r2SCAN+rVV10 with HSE06 band edges run on R-3m RbNdO2 (0001) covered by Fm-3m HfO2 (111) (remark: 4f levels left out) finished: valence band offset E_v(HfO2) − E_v(RbNdO2) = -4.34 eV, conduction band offset E_c(HfO2) − E_c(RbNdO2) = -3.70 eV
r2SCAN+rVV10 with HSE06 band edges run on R-3c Ga2O3 (10-11) covered by R-3c TeO3 (01-12), fit 4 finished: valence band offset E_v(TeO3) − E_v(Ga2O3) = 0.200 eV, conduction band offset E_c(TeO3) − E_c(Ga2O3) = -1.29 eV
r2SCAN+rVV10 with HSE06 band edges run on F-43m GaN (111)A covered by Pnma Li3PO4 (101) finished: valence band offset E_v(Li3PO4) − E_v(GaN) = -2.51 eV, conduction band offset E_c(Li3PO4) − E_c(GaN) = 2.45 eV
r2SCAN+rVV10 with HSE06 band edges run on P6_3/mmc SrCuAs (10-12) covered by Pnma LaInO3 (100) finished: valence band offset E_v(LaInO3) − E_v(SrCuAs) = -3.74 eV, conduction band offset E_c(LaInO3) − E_c(SrCuAs) = 0.0826 eV